- gas-phase reaction CoCp(C2H4)2 + H2 → CoH(C2H4)2 + CpH: ωB97M-V//PBE0-D3(BJ) (remark: not checked against measurements; spin-contaminated; the products need a change of spin; oxidative addition wasn't searched) activation enthalpy at 298 K (one step, from separated reactants) 218.5 kJ/mol, Gibbs energy of activation at 298 K and 1 bar (one step, from separated reactants) 248 kJ/mol, Gibbs energy of activation at 500 K and 1 bar (one step, from separated reactants) 269 kJ/mol, Gibbs energy of activation at 700 K and 1 bar (one step, from separated reactants) 290 kJ/mol
- gas-phase reaction WMe6 + H2O → WMe5(OH) + CH4: CCSD(T)//PBE0-D3(BJ) (remark: not checked against measurements; the barrier from the reactants' complex may be much higher) activation enthalpy at 298 K (one step, from separated reactants) 41.1 kJ/mol
- gas-phase reaction cyclo[C(CH3)CH2CH2CH2CH2CH] → cyclo[C(CH3)CHCH2CH2CHCH] + H2: rev-vdW-DF2//PBE0-D3(BJ) (remark: the same calculation in ωB97M-V missed its lab check on main-group barriers) activation enthalpy at 298 K (one step) 220.0 kJ/mol
- the gas-phase silylation Co(acac)2 + SiH4 → Co(SiH3)(acac) + Hacac, Hacac: acetylacetone (enol), acac: acetylacetonate: r2SCAN-D4//ωB97X-D3(BJ) (remark: not checked against measurements; the saddle lies below the separated products) activation enthalpy at 298 K (from separated reactants, quartet path) 128.7 kJ/mol
- gas-phase reaction SiCl3(NHEt) → SiCl3(NH2) + C2H4: r2SCAN-D4//PBE0-D3(BJ) (remark: not checked against measurements) activation enthalpy at 298 K (one step) 282.9 kJ/mol
- the gas-phase reaction SiCl4 + H2O → SiCl3(OH) + HCl: ωB97M(2)//PBE0-D3(BJ) (remark: not checked against measurements; the barrier from the reactants' complex may be much higher) activation enthalpy at 298 K (one step, from separated reactants) 93.2 kJ/mol
- the gas-phase reaction Ru(cymene) + Si(OH)(NH2)3 → RuH(OSi(NH2)3)(cymene), second reactant: a molecular model of a silanol on nitride; surface modeled: silicon nitride; cymene: p-cymene: r2SCAN-D4//ωB97X-D3(BJ) (ωB97X-V for some structures) (remark: not checked against measurements; another of the model's groups binds in the highest saddle, which may lie too low) activation enthalpy at 298 K (from separated reactants, singlet path) -108.3 kJ/mol
- the gas-phase reaction ZnMe(O2CH) → ZnHMe + CO2: CCSD(T)//PBE0-D3(BJ) (remark: not checked against measurements) activation enthalpy at 298 K (one step) 150.2 kJ/mol
- the gas-phase reaction Ta(NtBu)Et3 → Ta(NtBu)HEt2 + C2H4: PBE0-D3(BJ) (remark: not checked against measurements; the saddle lies below the separated products) activation enthalpy at 298 K (one step) 124.7 kJ/mol, activation entropy at 298 K and 1 bar (one step) -23 J/(mol K)
- gas-phase abstraction CuI + H → Cu + HI: PW6B95-D3(BJ)//ωB97X-D3(BJ) (remark: the same calculation in ωB97M-V missed its lab check on activation energies; the saddle lies below the separated products) activation enthalpy at 298 K (from separated reactants, doublet path) -54.8 kJ/mol
- the gas-phase reaction MoF6 + Si(NH2)(OSiH3)3 → Mo(NH2)F5 + SiF(OSiH3)3, second reactant: a molecular model of an amino group on oxide; surface modeled: silicon oxynitride: ωB97M-V//ωB97X-D3(BJ) (remark: not checked against measurements) activation enthalpy at 298 K (from separated reactants, singlet path) 8.9 kJ/mol
- gas-phase reaction BMe3 + H2O → BMe2(OH) + CH4: PBE0-D3(BJ) (remark: not checked against measurements; the barrier from the reactants' complex may be much higher) activation enthalpy at 298 K (one step, from separated reactants) 76.0 kJ/mol, activation entropy at 298 K and 1 bar (one step, from separated reactants) -163 J/(mol K)
- gas-phase CH3OH activation by RhCl(CO) through oxidative addition to yield RhH(CH3O)Cl(CO): PBE0-D3(BJ)//ωB97X-D3(BJ) (remark: the same calculation in ωB97M-V missed its lab check on activation energies) activation enthalpy at 298 K (from separated reactants, triplet path) 129.3 kJ/mol
- gas-phase reaction SiMe3Cl + NH3 → SiMe2Cl(NH2) + CH4: ωB97M-V//PBE0-D3(BJ) in PySCF (remark: not checked against measurements; the barrier from the reactants' complex may be much higher) activation enthalpy at 298 K (one step, from separated reactants) 224.6 kJ/mol
- the gas-phase reaction GaI3 + NH3 → GaI2(NH2) + HI: CCSD(T)//ωB97M-V (remark: not checked against measurements; the saddle lies below the separated products; the barrier from the reactants' complex may be much higher) activation enthalpy at 298 K (one step, from separated reactants) 64.6 kJ/mol
- the gas-phase reaction HCl + Si(NH2)(OSiH3)3 → NH3 + SiCl(OSiH3)3, second reactant: a molecular model of an amino group on oxide; surface modeled: silicon oxynitride: PW6B95-D3(BJ)//ωB97X-D3(BJ) (remark: not checked against measurements) activation enthalpy at 298 K (from separated reactants, singlet path) -1.7 kJ/mol